First-principles data

formula & symmetry & system & functional & remark & E$_{vac}$ − E$_{CBM}$ [eV] \\
\hline
YScCS & R3m & (11$\bar{2}$0) facet, d$_{slab}$ = 3.6 Å & DFT-HSE06 & - & 1.87 \\
Ca$_{2}$ZnO$_{3}$ & Immm & (100) facet, d$_{slab}$ = 9.7 Å & DFT-r2SCAN & - & 1.94 \\
InGaSeTe & P6$_{3}$mc & 2D sheet, 2L & DFT (LDA) & doubtful & 4.94 \\
Cd$_{2}$Zn$_{3}$S$_{2}$Se$_{3}$ & Imm2 & (100) facet, d$_{slab}$ = 8.0 Å & DFT-PBEsol & - & 4.07 \\
SiTe2 & P21/c & sheet, 1 layer & mTASK & - & 2.75 \\
Bi$_{2}$O$_{2}$BrI & - & neutral I$_{Br}$ in a sheet, 24 atoms per supercell & SOGGA & doubtful & 4.88 \\
YBiO$_{4}$ & P2/c & (001) facet, d$_{slab}$ = 10.9 Å & DFT-PBEsol & - & 6.31 \\
TlCdBr$_{3}$ & Pnma & (001) facet, d$_{slab}$ = 22.8 Å & WC & - & 3.38 \\